Calculated properties

At the rVV10 level, an ultrathin sheet of trigonal SbTeCl [P3m1] (layer count 2) shows a mean electron effective mass of 0.20 electron masses.

According to HISS, an ultrathin sheet of triclinic ZnPS3 [P-1] (1-layer slab) has a mean electron effective mass of 0.57 electron masses.

At the r²SCAN level, trigonal V4Sr5O15 [P-3m1] shows a mean electron effective mass of 1.05 electron masses.

According to GGA-PBEsol, Rb2TeAt6 [I4/m] has a mean electron effective mass of 0.44 electron masses.

According to vdW-DF-C09, cubic IrScLiSb [F-43m] has a mean electron effective mass of 0.47 electron masses.

According to HSE, Ge3SeTe2 [P3m1] has a mean electron effective mass of 0.22 electron masses.

According to r²SCAN, rhombohedral ordered MgGa0.5In1.5O4 [R3m] has a mean electron effective mass of 0.25 electron masses.

According to LDA+U, orthorhombic ZnCdMgS3 [Imm2] has a mean electron effective mass of 0.18 electron masses.

According to r²SCAN, tetragonal ordered Cd0.2Mg0.8O [I-4] has a mean electron effective mass of 0.34 electron masses.

According to DFT-LDA, monoclinic Al3Zn3As2PS3 [Cm] has a mean electron effective mass of 0.18 electron masses.

According to r2SCAN+D4, monoclinic In2SrI4 [C2/m] has a mean electron effective mass of 0.47 electron masses.

At the AM05 level, hexagonal diamond (C) shows a mean electron effective mass of 0.36 electron masses. In the lab, C (diamond, Fd-3m) shows an electron mass of 0.386 m_e (single crystal, conductivity, time-resolved cyclotron resonance).

According to rev-vdW-DF2, monoclinic BaSiSe3 [C2/m] has a mean electron effective mass of 0.74 electron masses.

At the r²SCAN level, BeCd3Te3Se [R3m] shows a mean electron effective mass of 0.13 electron masses.

At the HSE level, orthorhombic Cu2SiSe2S [Cmc21] shows a mean electron effective mass of 0.20 electron masses.

At the GGA-PBEsol level, monoclinic ordered ZrPdSn0.25Ge0.25Si0.5 [Pm] shows a mean electron effective mass of 0.63 electron masses.

According to r2SCAN+D3(BJ), triclinic PdTi2S6 [P-1] (remark: doubtful) has a mean electron effective mass of 0.39 electron masses.

At the r2SCAN+SOC level, In2Ga2S5Se [C2] shows a mean electron effective mass of 0.08 electron masses.

At the r2SCAN+rVV10 level, orthorhombic ordered ZrS0.5Se1.5 [Pmn21] shows a mean electron effective mass of 0.63 electron masses.

According to HSE, CdNiF4 [Cmmm] has a mean electron effective mass of 0.49 electron masses.

According to SOGGA, RaMgSbH [P3m1] has a mean electron effective mass of 0.24 electron masses.

At the HSE level, BaMgGe [P213] shows a mean electron effective mass of 0.27 electron masses.

At the DFT-LDA level, an ultrathin sheet of trigonal Hf3S5Te [P31m] (1-layer slab) shows a mean electron effective mass of 0.39 electron masses.

At the rev-vdW-DF2 level, monoclinic Mo3S2Se4 [Cm] (remark: doubtful) shows a mean electron effective mass of 0.62 electron masses.